Relaxed structures from a DFT study of S on O's site next to S on O's site in SiO2 (P3221)

They can include metastable forms and reference structures, such as a clean host or a free molecule. Learned potentials proposed many of the starting structures, and made any amorphous part.

A periodic cell (O94S2Si48, charge +2), relaxed in HSE06:
144
Lattice="-12.4556 4.3147 0 -2.4911 -12.9442 0 7.4733 4.3147 10.9336" pbc="T T T"
Si -13.709 -6.39 0.045
Si -11.16 -2.066 -0.001
Si -1.177 -2.05 0.042
Si -8.707 2.245 0.115
O -4.805 -2.031 0.435
O -2.289 -6.17 0.661
O -7.278 -6.115 0.733
O -4.722 -10.234 0.766
O -12.283 -6.135 0.753
O -9.772 -1.786 0.763
O -12.208 2.346 0.845
O -7.273 2.556 0.751
O -9.777 -6.895 0.972
O -12.257 -2.633 1.042
O -4.732 1.986 1.034
O -4.792 -6.877 1.051
O -7.29 -2.619 1.067
O -2.302 -2.439 1.119
O -2.302 -11.2 1.172
O -9.7 1.815 1.368
Si -1.235 -6.738 1.739
Si -3.808 -2.242 1.669
Si -11.134 -6.591 1.772
Si -6.181 -6.588 1.817
Si -8.664 -2.272 1.828
Si -6.132 2.107 1.804
Si -3.721 -10.864 1.865
Si -11.193 1.707 1.875
O -1.744 -8.107 2.412
O -6.514 0.671 2.431
O -11.604 -7.984 2.526
O -4.16 -3.547 2.538
O -1.831 0.703 2.466
O -6.664 -7.932 2.563
O -9.174 -3.595 2.576
O -3.914 -0.906 2.576
O -11.631 0.379 2.602
O -1.113 -5.663 2.943
O -10.94 -5.492 2.928
O -5.994 -5.417 2.904
O -8.424 -1.089 2.9
O -6.039 3.207 2.98
O -3.522 -9.853 3.106
Si -2.936 0.036 3.425
S 0.903 -1.006 3.536
Si -5.091 -4.302 3.62
Si -7.433 -0.013 3.562
Si -7.599 -8.62 3.684
Si -2.616 -8.644 3.664
Si -0.215 -4.587 3.682
Si -10.077 -4.344 3.669
Si -9.758 4.564 3.919
O -1.202 -3.424 4.237
O -8.34 1.156 4.232
O -3.554 -7.492 4.282
O -6.057 -3.229 4.328
O -3.721 1.142 4.274
O -8.57 -7.532 4.372
O -11.088 -3.312 4.392
O -2.19 -0.963 4.468
O 1.927 1.415 4.643
O -4.14 -4.974 4.741
O -6.535 -0.684 4.721
O -1.621 -9.151 4.838
O -9.123 -4.999 4.784
O -4.191 3.646 4.83
O 0.678 -5.144 4.88
O -8.889 3.643 4.875
Si -1.566 -2.212 5.193
Si -3.683 -6.359 5.428
Si -6.147 -2.075 5.443
Si -8.376 2.207 5.431
Si -3.662 2.258 5.449
Si -8.677 -6.373 5.492
Si 1.235 -6.514 5.55
S 0.419 -1.285 5.576
Si 1.436 2.56 5.687
O -2.162 2.437 6.006
O -2.25 -6.112 6.132
O -7.259 -6.148 6.208
O -9.792 -1.88 6.212
O -4.722 -1.902 6.184
O -6.995 2.447 6.169
O -4.746 -6.825 6.549
O 2.995 -2.682 6.51
O -7.247 -2.483 6.536
O 2.741 2.936 6.535
O -2.232 -2.573 6.586
O 0.306 1.937 6.646
O -7.304 6.143 6.575
O 0.184 -6.968 6.681
O -4.563 1.771 6.701
Si 1.626 -2.398 7.238
Si -1.187 2.105 7.247
Si -6.152 -6.571 7.295
Si -1.251 -6.58 7.308
Si -8.648 -2.263 7.284
Si -3.673 -2.283 7.34
Si -6.003 2.015 7.373
Si 3.845 2.177 7.443
O 0.787 -3.637 7.744
O -1.605 0.708 7.94
O -9.034 -3.626 8.045
O 3.263 0.774 7.993
O -1.846 -7.853 8.078
O -4.088 -3.611 8.14
O -6.539 0.669 8.07
O -4.105 5.026 8.062
O 3.94 -5.375 8.349
O 1.581 -1.199 8.267
O -1.233 3.287 8.346
O -6.013 -5.385 8.379
O -1.069 -5.368 8.361
O -3.493 -1.06 8.358
O -5.969 3.211 8.451
O 4.16 3.145 8.677
Si -0.082 -4.282 8.997
Si -7.579 0.002 9.113
Si -2.559 0.048 9.067
Si 2.363 -0.006 9.07
Si -0.271 4.31 9.143
Si 2.56 -8.588 9.239
Si -5.119 -4.316 9.171
Si -5.064 4.341 9.158
O 3.896 -3.179 9.716
O -0.945 -3.126 9.697
O 1.229 0.945 9.691
O -3.488 1.174 9.748
O -6.076 -3.207 9.841
O -6.025 5.453 9.836
O 1.606 -7.48 9.901
O 0.941 -4.939 10.05
O -1.177 5.344 9.996
O 0.692 3.498 10.144
O -1.659 -0.657 10.205
O 3.272 -0.686 10.21
O -4.294 -5.06 10.349
O -6.746 -0.708 10.298
O -4.178 3.665 10.329
O 6.04 3.722 10.354
Si 1.174 2.118 10.807
Si 1.384 -6.24 10.902
Si 3.754 -2.074 10.887
Si -1.177 -2.04 10.874

A periodic cell (O94S2Si48, charge +1, net moment 1 μB), relaxed in HSE06:
144
Lattice="-12.4556 4.3147 0 -2.4911 -12.9442 0 7.4733 4.3147 10.9336" pbc="T T T"
Si -6.105 -10.608 0.004
Si -13.681 -6.392 0.045
Si -8.659 2.249 0.062
O -4.766 -1.98 0.483
O -12.15 2.231 0.611
O -12.25 -6.152 0.744
O -7.228 -6.109 0.698
O -2.227 -6.147 0.708
O -9.742 -1.788 0.7
O -7.219 2.548 0.704
O -4.723 -10.266 0.763
O -9.728 -6.829 1.032
O -4.743 -6.842 1.084
O -12.207 -2.612 1.092
O -7.26 -2.582 1.079
O -2.257 -2.469 1.122
O -4.712 1.901 1.097
O -2.287 -11.163 1.174
O -9.655 1.798 1.278
Si -3.753 -2.248 1.697
Si -1.175 -6.685 1.799
Si -11.113 -6.57 1.8
Si -6.155 -6.566 1.812
Si -8.662 -2.261 1.802
Si -11.162 1.818 1.794
Si -6.135 2.1 1.814
Si -3.706 -10.851 1.871
O -11.528 -7.958 2.55
O -1.699 -8.049 2.471
O -9.162 -3.592 2.547
O -4.148 -3.555 2.547
O -11.601 0.479 2.547
O -6.578 0.702 2.481
O -1.795 0.723 2.495
O -6.646 -7.91 2.555
O -3.827 -0.935 2.634
O -10.976 -5.43 2.928
O -6.006 -5.39 2.903
O -8.469 -1.085 2.887
O -6.037 3.241 2.949
O -1.046 -5.585 2.974
O -3.52 -9.8 3.08
S 0.859 -0.911 3.204
Si -2.872 0.036 3.476
Si -5.098 -4.283 3.63
Si -7.517 0.003 3.586
Si -7.599 -8.596 3.663
Si -2.609 -8.615 3.678
Si -0.14 -4.468 3.665
Si -10.079 -4.306 3.658
Si -9.865 4.505 3.829
O -8.559 -7.499 4.349
O -3.559 -7.472 4.298
O -1.125 -3.336 4.269
O -6.063 -3.202 4.331
O -8.463 1.125 4.262
O -3.709 1.159 4.256
O -11.054 -3.239 4.372
O 1.836 1.393 4.547
O -2.125 -0.894 4.565
O -6.616 -0.676 4.74
O 0.765 -5.053 4.85
O -9.143 -4.98 4.781
O -4.173 -4.967 4.763
O -9.005 3.621 4.843
O -4.205 3.661 4.814
O -1.641 -9.153 4.856
Si -1.461 -2.149 5.283
Si -3.704 -6.347 5.449
Si -8.517 2.202 5.447
Si -3.691 2.266 5.434
Si -8.69 -6.357 5.482
Si 1.264 -6.434 5.526
Si -6.178 -2.054 5.454
Si 1.404 2.505 5.636
S 0.359 -1.2 5.907
O -2.209 2.462 6.032
O -7.097 2.427 6.138
O -7.277 -6.123 6.209
O -2.28 -6.096 6.163
O -9.773 -1.838 6.225
O -4.757 -1.839 6.184
O 2.723 2.846 6.478
O 0.189 -6.897 6.631
O -4.774 -6.83 6.557
O 2.894 -2.658 6.565
O -2.292 -2.625 6.562
O -7.255 -2.491 6.565
O -4.637 1.761 6.641
O 0.271 1.916 6.617
O -7.304 6.129 6.566
Si -1.206 2.099 7.241
Si -6.184 -6.583 7.3
Si -1.243 -6.581 7.298
Si 1.515 -2.369 7.318
Si -8.659 -2.259 7.31
Si -3.701 -2.29 7.312
Si -6.079 1.99 7.313
Si 3.822 2.126 7.415
O 0.779 -3.685 7.834
O -1.645 0.713 7.938
O -1.782 -7.913 8.016
O -9.081 -3.633 8.033
O -6.582 0.635 8.02
O 3.266 0.72 7.99
O -4.16 5 8.028
O -4.17 -3.619 8.08
O -1.204 3.272 8.349
O -6.043 -5.425 8.414
O -1.089 -5.418 8.408
O 3.927 -5.401 8.412
O -3.495 -1.097 8.368
O -6.02 3.169 8.404
O 1.651 -1.307 8.501
O 4.097 3.137 8.629
Si -0.109 -4.321 9.05
Si -7.572 -0.004 9.126
Si -2.571 0.022 9.067
Si 2.422 -0.035 9.138
Si -5.121 4.297 9.115
Si -0.217 4.298 9.108
Si 2.514 -8.62 9.216
Si -5.133 -4.332 9.162
O -0.988 -3.172 9.747
O 1.304 0.951 9.741
O 3.955 -3.167 9.772
O -3.515 1.123 9.767
O -6.134 5.381 9.76
O 1.577 -7.516 9.911
O -6.083 -3.236 9.863
O -1.108 5.371 9.916
O 0.884 -4.985 10.129
O 0.737 3.505 10.134
O -1.631 -0.665 10.183
O -4.233 -5.045 10.298
O -6.689 -0.709 10.278
O 3.388 -0.628 10.285
O -4.218 3.62 10.273
O 5.997 3.66 10.305
Si 1.225 2.141 10.83
Si -1.156 -2.036 10.884
Si 3.821 -2.047 10.93
Si -3.684 2.24 10.92
Si 6.292 2.199 10.907

A periodic cell (O94S2Si48), relaxed in HSE06:
144
Lattice="-12.4556 4.3147 0 -2.4911 -12.9442 0 7.4733 4.3147 10.9336" pbc="T T T"
Si -6.129 -10.636 -0.001
Si -11.157 -2.057 0.028
Si -6.146 -2.056 0.028
Si -1.249 -2.053 0.064
O -7.259 -6.238 0.536
O -4.698 -10.463 0.706
O -12.205 -6.117 0.669
O -2.259 -6.145 0.685
O -9.734 -1.777 0.728
O -4.724 -1.807 0.745
O -12.265 2.688 0.653
O -7.259 2.472 0.75
O -2.221 -11.208 1.095
O -9.74 -6.941 1.061
O -4.759 -6.808 1.124
O -12.223 -2.527 1.146
O -7.235 -2.491 1.132
O -4.735 1.805 1.071
O -9.793 1.852 1.053
O -2.238 -2.583 1.227
Si -6.231 -6.558 1.73
Si -11.215 2.137 1.747
Si -3.637 -10.945 1.812
Si -11.147 -6.626 1.774
Si -1.202 -6.573 1.825
Si -8.655 -2.222 1.841
Si -6.139 2.041 1.826
Si -3.677 -2.27 1.888
O 0.624 -3.549 2.315
O -11.679 -7.964 2.489
O -9.139 -3.588 2.542
O -1.665 0.653 2.52
O -6.661 -7.872 2.552
O -1.688 -7.92 2.557
O -4.199 -3.62 2.594
O -6.563 0.677 2.576
O -6.248 -5.27 2.7
O -3.492 -9.798 2.928
O -10.952 -5.476 2.88
O -1.103 -5.388 2.919
O -8.5 -1.051 2.937
O -5.993 3.214 2.921
O -3.545 -1.102 2.994
O 1.415 -1.121 2.954
Si -0.235 -4.183 3.527
Si -2.615 -8.662 3.644
Si -7.582 -8.615 3.646
Si -10.057 -4.363 3.61
Si -5.295 -4.303 3.558
Si -10.105 4.316 3.637
Si -7.557 0.027 3.673
Si -2.614 0.028 3.665
O -1.16 -3.047 4.219
O -3.649 -7.632 4.322
O -11.078 -3.336 4.325
O -6.175 -3.169 4.286
O 1.41 1.111 4.329
O -8.461 1.181 4.336
O -3.56 1.151 4.33
O -8.56 -7.558 4.364
O -4.564 -5.185 4.678
O -9.117 -5.032 4.735
O -1.682 -9.317 4.782
O -1.674 -0.582 4.826
O -9.156 3.662 4.764
O -4.148 3.657 4.769
O -6.71 -0.684 4.851
S 1.224 -4.63 4.965
Si -3.861 -6.443 5.381
Si -1.184 -1.985 5.447
Si -8.663 -6.391 5.469
Si -6.154 -2.066 5.464
Si -8.635 2.313 5.472
Si -3.681 2.286 5.473
Si 1.287 2.251 5.466
Si 1.424 -6.615 5.552
S -2.071 -5.561 5.987
O -4.663 -1.839 6.027
O 0.269 -1.804 6.12
O -7.236 -6.144 6.173
O -9.552 -2.219 6.173
O -2.257 2.525 6.185
O 2.718 2.501 6.155
O -7.217 2.588 6.183
O -4.774 -6.972 6.596
O 2.775 -2.462 6.611
O -2.201 -2.444 6.609
O -4.749 1.831 6.597
O 0.228 1.785 6.591
O -7.242 6.132 6.596
O 0.401 -7.111 6.699
O -7.049 -2.575 6.71
Si -3.667 -2.23 7.237
Si -6.182 -6.611 7.301
Si 1.32 -2.233 7.27
Si -1.197 2.038 7.298
Si -6.175 2.085 7.306
Si 3.789 2.098 7.288
Si -0.998 -6.687 7.387
Si -8.506 -2.401 7.373
O -1.719 -8.001 7.953
O -4.148 -3.586 7.954
O 0.859 -3.577 8.034
O -6.671 0.713 7.99
O -1.692 0.673 7.99
O 3.326 0.757 8.042
O -4.212 5.011 8.046
O -8.923 -3.715 8.201
O -3.641 -1.043 8.333
O 3.914 3.315 8.339
O -5.982 -5.429 8.371
O 3.937 -5.432 8.351
O 1.421 -1.039 8.354
O -1.062 3.162 8.449
O -6.063 3.213 8.454
O -0.746 -5.64 8.58
Si -5.05 -4.319 9.068
Si -7.595 -0.02 9.091
Si -2.658 -0.01 9.086
Si 2.377 0.011 9.11
Si -0.12 4.275 9.125
Si 2.363 -8.607 9.151
Si -0.012 -4.331 9.157
Si -5.135 4.317 9.167
O 1.457 -7.409 9.74
O -1.132 -3.324 9.731
O 3.907 -3.267 9.829
O -6.005 -3.249 9.798
O -3.542 1.103 9.842
O -1.042 5.385 9.832
O 1.447 1.086 9.865
O -6.064 5.423 9.881
O -4.082 -5.012 10.161
O -1.753 -0.792 10.166
O -6.66 -0.736 10.195
O 3.314 -0.734 10.188
O 0.86 3.617 10.225
O 0.942 -4.871 10.345
O -4.186 3.618 10.264
O 5.571 3.58 10.368
Si -1.244 -2.159 10.84
Si -6.154 -2.09 10.904
Si 3.785 -2.086 10.921
Si -1.183 6.57 10.918

A periodic cell (O94S2Si48, charge +2), relaxed in DD-r2SCAN (41.7% exact exchange):
144
Lattice="-12.2604 4.2471 0 -2.4521 -12.7414 0 7.3562 4.2471 10.7833" pbc="T T T"
Si -1.147 -1.99 0.04
Si -13.487 -6.266 0.051
Si -8.557 2.235 0.105
O -4.677 -1.973 0.393
O -2.198 -6.072 0.606
O -4.603 -10.076 0.724
O -12.044 -6.037 0.7
O -7.096 -6.013 0.661
O -9.564 -1.751 0.708
O -7.115 2.518 0.706
O -11.968 2.327 0.786
O -9.562 -6.771 0.993
O -4.657 -6.763 1.084
O -12.014 -2.589 1.068
O -7.111 -2.545 1.101
O -2.222 -2.393 1.147
O -4.611 1.941 1.092
O -2.222 -11.022 1.203
O -9.507 1.753 1.353
Si -3.736 -2.227 1.647
Si -1.201 -6.652 1.713
Si -10.936 -6.498 1.743
Si -3.653 -10.709 1.848
Si -6.07 -6.503 1.788
Si -8.51 -2.247 1.806
Si -10.999 1.654 1.82
Si -6.033 2.056 1.795
O -1.741 -8.012 2.348
O -6.452 0.631 2.385
O -1.827 0.667 2.41
O -11.415 -7.887 2.462
O -6.59 -7.847 2.48
O 0.771 -3.903 2.516
O -9.035 -3.58 2.496
O -4.125 -3.547 2.451
O -3.879 -0.94 2.596
O -1.128 -5.61 2.934
O -10.791 -5.43 2.919
O -5.942 -5.371 2.907
O -8.339 -1.099 2.911
O -5.983 3.131 2.982
O -3.497 -9.717 3.094
Si -2.919 0.042 3.393
S 0.892 -1.019 3.483
Si -7.364 -0.003 3.532
Si -7.509 -8.476 3.632
Si -2.605 -8.496 3.612
Si -0.249 -4.505 3.622
Si -9.939 -4.264 3.613
Si -5.048 -4.231 3.567
Si -9.615 4.509 3.85
O -1.223 -3.331 4.137
O -3.53 -7.331 4.192
O -5.991 -3.125 4.225
O -8.254 1.185 4.157
O -3.697 1.175 4.188
O -8.458 -7.36 4.275
O -10.931 -3.196 4.277
O -2.173 -0.891 4.475
O 1.858 1.436 4.512
O -4.11 -4.85 4.713
O -6.48 -0.626 4.711
O -1.621 -8.953 4.799
O 0.648 -5.001 4.83
O -9.011 -4.869 4.762
O -4.147 3.639 4.795
O -8.764 3.641 4.851
Si -1.55 -2.16 5.137
Si -8.524 -6.239 5.42
Si -3.618 -6.23 5.355
Si -6.051 -2.019 5.374
Si -8.235 2.211 5.365
Si -3.6 2.255 5.375
Si 1.232 -6.366 5.456
S 0.436 -1.282 5.504
Si 1.423 2.549 5.595
O -2.097 2.417 5.893
O -2.172 -5.995 6.005
O -7.091 -6.035 6.08
O -4.615 -1.864 6.068
O -9.592 -1.823 6.076
O -6.838 2.419 6.053
O 2.753 2.889 6.392
O -4.622 -6.711 6.507
O -2.175 -2.552 6.526
O 2.994 -2.619 6.472
O -7.095 -2.46 6.492
O -7.127 6.046 6.536
O 0.227 -6.839 6.603
O -4.452 1.749 6.639
O 0.336 1.916 6.577
Si -1.16 2.057 7.139
Si -6.046 -6.49 7.199
Si -1.217 -6.489 7.192
Si 1.615 -2.389 7.168
Si -3.617 -2.272 7.245
Si -8.512 -2.248 7.181
Si -5.899 1.962 7.275
Si 3.796 2.122 7.34
O 0.783 -3.632 7.635
O -1.604 0.66 7.784
O 3.183 0.728 7.84
O -1.829 -7.778 7.895
O -8.953 -3.609 7.887
O -6.463 0.616 7.919
O -4.075 4.899 7.904
O -4.068 -3.599 7.995
O 1.517 -1.213 8.201
O -5.958 -5.356 8.326
O -1.076 -5.321 8.282
O 3.846 -5.335 8.279
O -3.463 -1.082 8.287
O -1.233 3.195 8.263
O -5.903 3.115 8.381
O 4.047 3.064 8.594
Si -0.11 -4.214 8.882
Si 2.296 -0.001 8.948
Si -2.543 0.053 8.936
Si -7.488 0 8.989
Si -5.013 4.271 9.034
Si -0.283 4.251 8.999
Si 2.472 -8.452 9.108
Si -5.079 -4.251 9.058
O -0.965 -3.03 9.514
O 1.19 0.978 9.54
O 3.807 -3.095 9.55
O -3.459 1.195 9.577
O 1.537 -7.325 9.734
O -6.022 -3.121 9.678
O -5.955 5.403 9.672
O -1.172 5.324 9.791
O 0.878 -4.818 9.98
O 0.671 3.5 10.036
O -1.643 -0.592 10.093
O 3.202 -0.636 10.098
O -6.661 -0.654 10.194
O -4.128 3.649 10.221
O 5.913 3.705 10.231
O -4.25 -4.927 10.257
Si -1.136 -1.974 10.712
Si 3.712 -2.018 10.737
Si 1.179 2.128 10.663
Si 1.364 -6.124 10.772
Si -3.612 2.237 10.781

A periodic cell (O94S2Si48, charge +1, net moment 1 μB), relaxed in DD-r2SCAN (41.7% exact exchange):
144
Lattice="-12.2604 4.2471 0 -2.4521 -12.7414 0 7.3562 4.2471 10.7833" pbc="T T T"
Si -6.007 -10.416 0.015
Si -13.461 -6.267 0.05
Si -8.517 2.24 0.057
O -4.645 -1.928 0.442
O -7.059 -6.005 0.641
O -11.921 2.213 0.561
O -4.607 -10.101 0.721
O -12.014 -6.051 0.691
O -2.141 -6.044 0.654
O -9.542 -1.754 0.653
O -7.07 2.511 0.663
O -9.521 -6.709 1.051
O -4.617 -6.728 1.112
O -11.968 -2.569 1.113
O -7.092 -2.518 1.109
O -2.182 -2.423 1.144
O -4.599 1.869 1.135
O -2.21 -10.984 1.202
O -9.471 1.747 1.273
Si -3.685 -2.233 1.674
Si -1.146 -6.6 1.771
Si -10.921 -6.478 1.771
Si -6.047 -6.482 1.786
Si -8.512 -2.237 1.781
Si -10.977 1.763 1.751
Si -6.036 2.049 1.798
Si -3.642 -10.695 1.853
O -1.701 -7.956 2.4
O -6.508 0.657 2.422
O -1.801 0.687 2.433
O -11.355 -7.863 2.483
O -6.57 -7.828 2.474
O -9.03 -3.576 2.472
O -4.112 -3.552 2.463
O -11.46 0.436 2.467
O -3.798 -0.969 2.651
O -10.828 -5.372 2.92
O -5.949 -5.347 2.908
O -8.379 -1.098 2.895
O -5.98 3.159 2.949
O -1.062 -5.536 2.967
O -3.496 -9.669 3.072
S 0.834 -0.93 3.173
Si -2.86 0.041 3.44
Si -7.438 0.01 3.548
Si -7.51 -8.456 3.611
Si -2.597 -8.47 3.625
Si -0.176 -4.393 3.609
Si -9.944 -4.23 3.605
Si -5.051 -4.214 3.579
Si -9.724 4.449 3.767
O -3.531 -7.312 4.208
O -1.15 -3.249 4.172
O -5.995 -3.104 4.231
O -8.364 1.156 4.18
O -3.686 1.185 4.175
O -8.449 -7.333 4.252
O -10.901 -3.133 4.267
O 1.773 1.413 4.429
O -2.111 -0.829 4.558
O -4.138 -4.844 4.736
O -6.55 -0.62 4.721
O -1.635 -8.957 4.813
O -9.028 -4.855 4.756
O 0.729 -4.92 4.807
O -8.873 3.618 4.816
O -4.163 3.649 4.78
Si -1.443 -2.096 5.22
Si 1.258 -6.295 5.439
Si -8.537 -6.227 5.408
Si -3.635 -6.219 5.376
Si -6.078 -1.998 5.383
Si -8.368 2.203 5.378
Si -3.627 2.262 5.362
Si 1.394 2.497 5.548
S 0.388 -1.187 5.815
O -2.139 2.44 5.915
O -2.198 -5.983 6.038
O -6.935 2.398 6.02
O -7.108 -6.016 6.08
O -9.573 -1.787 6.093
O -4.646 -1.804 6.067
O 2.738 2.804 6.336
O -4.649 -6.719 6.513
O -2.226 -2.592 6.504
O 2.9 -2.599 6.521
O -7.101 -2.462 6.516
O -7.128 6.032 6.524
O 0.233 -6.777 6.566
O -4.52 1.742 6.588
O 0.305 1.903 6.554
Si -1.178 2.053 7.135
Si -6.076 -6.499 7.201
Si -1.209 -6.489 7.189
Si 1.509 -2.354 7.237
Si -3.642 -2.275 7.216
Si -8.519 -2.241 7.207
Si -5.973 1.939 7.216
Si 3.776 2.074 7.313
O 0.77 -3.666 7.715
O -1.643 0.668 7.785
O 3.189 0.678 7.843
O -1.772 -7.825 7.852
O -8.986 -3.612 7.878
O -4.142 -3.603 7.936
O -6.504 0.586 7.874
O -4.126 4.881 7.875
O -5.983 -5.384 8.346
O -1.092 -5.363 8.324
O 3.837 -5.355 8.335
O -3.465 -1.116 8.296
O -5.955 3.079 8.334
O -1.209 3.186 8.266
O 1.592 -1.311 8.426
O 3.992 3.059 8.545
Si -0.133 -4.246 8.93
Si -2.555 0.03 8.937
Si -5.091 -4.263 9.044
Si -7.481 -0.003 9.002
Si 2.356 -0.028 9.014
Si -5.07 4.23 8.992
Si -0.236 4.241 8.973
Si 2.434 -8.48 9.086
O -1.002 -3.071 9.566
O 3.866 -3.081 9.605
O 1.261 0.983 9.584
O -3.487 1.148 9.596
O -6.062 5.334 9.601
O 1.514 -7.356 9.741
O -6.027 -3.145 9.697
O -1.114 5.345 9.725
O 0.831 -4.857 10.046
O 0.708 3.505 10.03
O -1.619 -0.6 10.074
O -4.196 -4.915 10.204
O -6.607 -0.653 10.174
O 3.315 -0.578 10.17
O -4.169 3.605 10.165
O 5.874 3.646 10.187
Si -1.119 -1.969 10.726
Si 1.222 2.147 10.685
Si 3.775 -1.989 10.779
Si -3.614 2.23 10.769
Si 6.202 2.193 10.757

A periodic cell (O94S2Si48), relaxed in DD-r2SCAN (41.7% exact exchange):
144
Lattice="-12.2604 4.2471 0 -2.4521 -12.7414 0 7.3562 4.2471 10.7833" pbc="T T T"
Si -10.962 -1.999 0.027
Si -6.043 -2.005 0.033
Si -1.209 -1.987 0.06
O -7.086 -6.116 0.502
O -2.172 -6.054 0.621
O -11.954 -6.023 0.617
O -12.021 2.666 0.607
O -4.563 -10.294 0.65
O -4.607 -1.78 0.699
O -9.528 -1.745 0.683
O -7.09 2.439 0.702
O -2.126 -11.024 1.127
O -9.522 -6.812 1.101
O -4.633 -6.703 1.145
O -9.589 1.818 1.07
O -4.601 1.783 1.097
O -11.979 -2.488 1.165
O -7.074 -2.475 1.161
O -2.156 -2.529 1.236
Si -6.11 -6.481 1.712
Si -11.02 2.093 1.716
Si -3.56 -10.789 1.788
Si -10.953 -6.541 1.753
Si -1.168 -6.486 1.789
Si -8.504 -2.213 1.822
Si -6.022 1.985 1.803
Si -3.604 -2.25 1.859
O 0.589 -3.514 2.231
O -11.507 -7.884 2.413
O -6.578 -7.806 2.467
O -1.681 -7.824 2.489
O -9.032 -3.57 2.477
O -4.146 -3.6 2.522
O -6.472 0.618 2.501
O -1.657 0.61 2.451
O -6.157 -5.248 2.73
O -3.466 -9.673 2.924
O -10.823 -5.43 2.89
O -1.113 -5.317 2.884
O -8.382 -1.075 2.937
O 1.376 -1.137 2.946
O -5.923 3.116 2.929
O -3.515 -1.112 2.98
Si -5.223 -4.232 3.522
Si -0.252 -4.11 3.457
Si -7.485 -8.484 3.597
Si -2.605 -8.515 3.595
Si -9.936 -4.298 3.572
Si -7.453 0.027 3.625
Si -2.596 0.032 3.611
Si -9.964 4.252 3.583
O -1.152 -2.967 4.138
O -3.625 -7.46 4.225
O -6.09 -3.073 4.195
O 1.374 1.141 4.226
O -8.332 1.208 4.241
O -3.523 1.173 4.239
O -8.445 -7.401 4.268
O -10.935 -3.255 4.26
O -4.486 -5.036 4.681
O -8.998 -4.918 4.71
O -4.097 3.643 4.742
O -9.028 3.65 4.733
O -1.684 -9.125 4.752
O -6.614 -0.631 4.823
O -1.666 -0.537 4.783
S 1.221 -4.515 4.875
Si -3.784 -6.313 5.32
Si -8.514 -6.272 5.398
Si -6.039 -2.009 5.391
Si -1.15 -1.929 5.371
Si 1.284 2.244 5.385
Si -8.482 2.304 5.398
Si -3.605 2.275 5.401
Si 1.433 -6.478 5.476
S -1.963 -5.498 5.874
O -4.546 -1.799 5.919
O -9.336 -2.159 6.033
O 0.304 -1.754 6.01
O 2.726 2.476 6.027
O -7.076 -6.048 6.056
O -2.168 2.493 6.063
O -7.057 2.556 6.074
O -4.65 -6.855 6.546
O -2.125 -2.406 6.546
O -4.624 1.805 6.545
O 0.278 1.753 6.531
O -7.082 6.032 6.547
O -6.887 -2.542 6.644
O 2.771 -2.418 6.55
O 0.477 -6.959 6.67
Si -3.594 -2.216 7.139
Si -6.072 -6.527 7.206
Si 1.308 -2.219 7.17
Si -6.061 2.033 7.211
Si -1.156 1.99 7.195
Si 3.738 2.04 7.186
Si -0.947 -6.603 7.313
Si -8.351 -2.389 7.263
O -1.664 -7.923 7.831
O -4.101 -3.572 7.806
O -1.68 0.632 7.846
O -6.579 0.662 7.846
O 0.818 -3.567 7.882
O 3.24 0.693 7.877
O -4.165 4.888 7.897
O -8.821 -3.707 8.025
O -5.915 -5.38 8.303
O 3.867 -5.397 8.276
O -3.596 -1.069 8.259
O 1.37 -1.073 8.289
O 3.816 3.21 8.276
O -5.989 3.124 8.381
O -1.055 3.089 8.357
O -0.779 -5.576 8.523
Si -4.998 -4.243 8.946
Si 2.299 -8.475 9.022
Si -0.037 -4.261 9.038
Si -7.497 -0.018 8.968
Si -2.633 -0.005 8.963
Si 2.309 0.012 8.984
Si -0.131 4.216 9.003
Si -5.076 4.252 9.044
O 1.418 -7.261 9.578
O -1.125 -3.226 9.585
O 3.813 -3.175 9.647
O -5.941 -3.145 9.62
O -1.038 5.362 9.641
O -3.507 1.13 9.668
O 1.397 1.119 9.683
O -5.987 5.384 9.71
O -4.043 -4.876 10.068
O -6.574 -0.671 10.104
O -1.733 -0.727 10.071
O 3.239 -0.673 10.091
O 0.808 3.604 10.146
O 0.919 -4.76 10.225
O -4.133 3.608 10.162
O 5.482 3.577 10.255
Si -1.198 -2.087 10.704
Si 1.349 -6.2 10.781
Si -6.039 -2.027 10.757
Si 3.738 -2.03 10.764
Si -1.144 6.498 10.764
